crystal  case  method  remark  result
Si• with Ge, O and Si back bonds near the interface of HfO2/SiO2 on Si0.5Ge0.5(001) coherently strained to Si  0.7 Å into the Si0.5Ge0.5 from interface 1, the upper (001) face of Si0.5Ge0.5 against SiO2, total charge 0, reaction: among the atoms of Si• + H2S, a step that breaks Ge-Si, Hf-S and S-H and forms Si-H and Si-S  RPBE  one path at one site in one model; a more direct path may be much lower; not checked against measurements  activation barrier in the forward direction 2.07 eV; activation energy for the reverse reaction, E_a,r 2.13 eV
threefold-coordinated Si atom with one dangling bond and three Si neighbours, near the interface between HfSiO4 and Si(001)  0.6 Å into the Si from interface 1, the upper (001) face of Si against HfSiO4, total charge 0, reaction: among the atoms of Si• + HCl, a step that breaks Cl-H and forms Si-H  r2SCAN+rVV10  one path at one site in one model; a more direct path may be much lower; not checked against measurements  activation barrier in the forward direction 0.09 eV
near-interface Ge dangling bond with two Si and one Ge back-bonds at SiO2 on strain-relaxed Si0.5Ge0.5(001)  0.5 Å into the Si0.5Ge0.5 from interface 2, total charge +1, reaction: Ge-H + H in a bond of the channel → bare Ge + H2  HISS  one path at one site in one model; the reactants have a lower arrangement; the same calculation in HSE06 missed its lab check  activation barrier in the forward direction 1.62 eV; reaction energy ΔE_r (E_FS − E_IS) 0.78 eV
O-vacancy defect near the interface of an amorphous Al2O3 film on amorphous SiO2  5.2 Å into the amorphous Al2O3 from interface 1, total charge 0, reaction: among the atoms of the O vacancy + H2, a step that breaks Al-O, Al-H, Al-H, Al-O, Al-H and Al-O and forms Al-O, Al-O, Al-O and Al-H  r2SCAN+rVV10  one path at one site in one model; a more direct path may be much lower; more than one step, with one saddle converged; not checked against measurements  activation barrier in the forward direction 0.97 eV
a regular Si-O bond near the interface of SiO2 on the polar faces of GaN  1.3 Å into the amorphous SiO2 from interface 1, the Ga face, (0001), of GaN against SiO2, total charge 0, reaction: among the atoms of Si-O + HCl, a step that breaks O-H and forms O-H  r2SCAN  one path at one site in one model; a more direct path may be much lower; not checked against measurements  activation barrier in the forward direction 1.06 eV; activation energy for the reverse reaction, E_a,r 1.26 eV
an As dangling bond (backed by two Ga) near the interface of Al2O3 on As-terminated GaAs(001)  0.7 Å into the GaAs from interface 1, the upper As-terminated (001) face of GaAs against Al2O3, total charge 0, reaction: among the atoms of As• + NH3, a step that breaks As-As, Al-N and N-H and forms As-N, As-H and Al-N  r2SCAN+rVV10  one path at one site in one model; a more direct path may be much lower; not checked against measurements  activation barrier in the forward direction 2.57 eV; activation energy for the reverse reaction, E_a,r 1.81 eV
Si dangling bond with mixed back-bonding (two O, one Si) near SiO2-covered Si(001), model 2  0.9 Å into the amorphous SiO2 from interface 1, total charge 0, reaction: Si-F + H2O → Si-OH + HF  r2SCAN  one path at one site in one model; not checked against measurements  activation barrier in the forward direction 1.33 eV
an N vacancy near the interface of Al2SiO5 on GaN(0001)  6.2 Å into the GaN from interface 2, the N face, (000-1), of GaN against Al2SiO5, total charge +2, reaction: H in the N vacancy → the vacancy + H on a nearby anion  HISS  one path at one site in one model; not checked against measurements  activation barrier in the forward direction 2.57 eV
a regular C-O bond near the interface of SiO2 on 4H-SiC(1-100)  0.4 Å into the amorphous SiO2 from interface 1, total charge 0, reaction: C-O + HF → C-F + H-O  HSE06  one path at one site in one model; may include a change elsewhere in the stack; not checked against measurements  activation barrier in the forward direction 2.14 eV; activation energy for the reverse reaction, E_a,r 0.97 eV; reaction energy ΔE_r (E_FS − E_IS) 1.16 eV
vacant O site near the interface of (001)-oriented monoclinic HfO2 on amorphous SiO2  6.0 Å into the amorphous SiO2 from interface 1, total charge 0, reaction: Si-Si + NH3 → Si-NH2 + H-Si  RPBE  one path at one site in one model; not checked against measurements  activation barrier in the forward direction 1.88 eV; activation energy for the reverse reaction, E_a,r 2.04 eV; reaction energy ΔE_r (E_FS − E_IS) -0.16 eV
O vacancy near the a-HfO2/monolayer-MoS2 interface  3.1 Å into the amorphous HfO2 from interface 1, total charge +2, reaction: among the atoms of H in the O vacancy + H on a nearby anion, a step that breaks O-H and forms Hf-H, O-H and O-H  HSE06+D3(BJ)  one path at one site in one model; a more direct path may be much lower; not checked against measurements  activation barrier in the forward direction 1.72 eV; activation energy for the reverse reaction, E_a,r 1.41 eV
non-defective Al-O bond near the Al2O3-on-InAs(001) interface (In-terminated)  2.4 Å into the amorphous Al2O3 from interface 1, the upper cation-terminated (001) face of InAs against Al2O3, total charge 0, reaction: among the atoms of Al-O + H2, a step that breaks O-Al, O-Al, Al-O, Al-O, Al-O, Al-O and H-H and forms In-H, Al-O, Al-O, O-Al and O-H  r2SCAN  one path at one site in one model; a more direct path may be much lower; HSE06 and r2SCAN have different tops; not checked against measurements  activation barrier in the forward direction 1.03 eV; activation energy for the reverse reaction, E_a,r 0.87 eV
unsaturated Si bond (backing atoms Ge, Ge, O) in the vicinity of the boundary between HfO2/SiO2 and Si0.75Ge0.25(001) constrained to the Si in-plane lattice parameter  0.4 Å into the Si0.75Ge0.25 from interface 4, the lower (001) face of Si0.75Ge0.25 against SiO2, total charge 0, reaction: Si-F → bare Si + F in a nearby bond  r2SCAN  one path at one site in one model; the bonds that change differ from those named; not checked against measurements  activation barrier in the forward direction 2.49 eV; activation energy for the reverse reaction, E_a,r 0.68 eV; reaction energy ΔE_r (E_FS − E_IS) 1.82 eV
Ge DB (Si3≡Ge•) near the relaxed-Si0.75Ge0.25(001)/SiO2 interface  0.5 Å into the Si0.75Ge0.25 from interface 2, total charge 0, reaction: Ge• + H2O → Ge-OH + H  HISS  one path at one site in one model; the released atom ends up bonded, not free; an end point may not be fully relaxed; the path dips below its start; the reactants have a lower arrangement; not checked against measurements  activation barrier in the forward direction 1.11 eV; reaction energy ΔE_r (E_FS − E_IS) 0.24 eV
N3≡Si• dangling bond near the Si3N4/Al0.25Ga0.75N polar-face interfaces  1.0 Å into the amorphous Si3N4 from interface 2, the N face, (000-1), of Al0.25Ga0.75N against Si3N4, total charge 0, reaction: Si-H + H2O → Si-OH + H2  HSE06  one path at one site in one model; not checked against measurements  activation barrier in the forward direction 1.77 eV; activation energy for the reverse reaction, E_a,r 1.45 eV; reaction energy ΔE_r (E_FS − E_IS) 0.32 eV
As dangling bond backed by one As atom, one Ga atom and one In atom near the Al2O3 interface with the As-terminated (001) face of In0.5Ga0.5As  1.3 Å into the In0.5Ga0.5As from interface 1, the upper As-terminated (001) face of In0.5Ga0.5As against Al2O3, total charge 0, reaction: As-H + NH3 → As-NH2 + H2  r2SCAN  one path at one site in one model; may include a change elsewhere in the stack; not checked against measurements  activation barrier in the forward direction 2.08 eV; activation energy for the reverse reaction, E_a,r 0.98 eV; reaction energy ΔE_r (E_FS − E_IS) 1.10 eV
a regular O atom near the interface of amorphous Al2O3 on amorphous In3GaZn2O8  2.0 Å into the amorphous Al2O3 from interface 1, total charge +1, reaction: O-H → H on another O, sought towards the channel's middle  HISS  one path at one site in one model; not checked against measurements  activation barrier in the forward direction 1.22 eV; activation energy for the reverse reaction, E_a,r 1.64 eV; reaction energy ΔE_r (E_FS − E_IS) -0.41 eV
N vacancy close to the GaN(0001)/Al2O3 interface  3.5 Å into the GaN from interface 2, the N face, (000-1), of GaN against Al2O3, total charge +2, reaction: H in the N vacancy → the vacancy + H on a nearby anion  r2SCAN  one path at one site in one model; not checked against measurements  activation barrier in the forward direction 2.37 eV; activation energy for the reverse reaction, E_a,r 1.29 eV; reaction energy ΔE_r (E_FS − E_IS) 1.09 eV
an O vacancy near the interface of SiO2 on the polar faces of Al0.25Ga0.75N  5.9 Å into the amorphous SiO2 from interface 1, the metal face, (0001), of Al0.25Ga0.75N against SiO2, total charge 0, reaction: among the atoms of Si-Si + a free H atom, a step that forms Si-H  HISS  one path at one site in one model; a more direct path may be much lower; the start was held apart, and is no minimum; a doubtful saddle; no saddle lies above both ends; not checked against measurements  activation barrier in the forward direction 0.00 eV